When an In atom (bonded to 6 O at 2.12 to 2.27 Å) in amorphous InGaZnO<sub>4</sub> quenched at 3 K/ps (pristine, quenched model 3) is calculated with HSE06 on r2SCAN geometries (remark: such values missed their lab check, which had only other elements; a learned potential made the glass), the C_Q(¹¹⁵In) is 127 MHz.